With HSE06@PBE, we obtain for MoWSeTe3 (space group P3m1) (-2.25% biaxial strain parallel to (0001), zero out-of-plane strain) a calculated minimum direct energy gap of 1.492 eV.
With DFT-PBE, we obtain for MoSi2C3 (space group Imm2) a cell length a of 3.053 Å, a b-axis lattice constant of 9.652 Å, a length of lattice vector c of 4.632 Å, a theoretical density of 4.578 g/cm^3, a mean NN distance of 1.916 Å and a shortest Si–neighbor distance in the first coordination shell of 1.888 Å.
Calculations on NbTaP2 (space group Cm) (-0.8% (010) biaxial strain) with PET-OMat-S (machine-learned potential) yield a strain energy of 1.888 meV/atom and an avg. in-plane stress (+ = tension) of -2.415 GPa.
With DFT-PBEsol, we obtain for HfGeSiN4 (space group I2_12_12_1) (remark: doubtful) an electron band mass of 0.64 mₑ.